First-principles data

Task: estimate the r2SCAN result for Nb3Al in Pm-3n (remark: not checked against measurements).
Answer: bulk ballistic conductance per area at 300 K (along [110]) 1.00 ×10¹⁵ S/m²